Simulation summary

[r2SCAN] TiTaN2 [I41/amd], N-vacancy-assisted migration of N-site Fe, an ordered alloy (remark: this method missed its lab check): activation energy of diffusion at a fixed vacancy concentration = 2.30 eV